{"compound": "δ-AuSn", "space_group": "P63/mmc", "system": "Sc substituting for Au, 1 in 16", "method": "PET-MAD-S 1.6 (machine-learned potential)", "substitution energy E_sub [eV]": -0.6}
{"compound": "BaCuAlSi2", "space_group": "I-4m2", "system": "(100) surface, 6.5 Å film", "method": "optB86b-vdW", "remark": "doubtful: it includes the strain energy of another functional's geometry", "γ_surf [J/m2]": 1.0}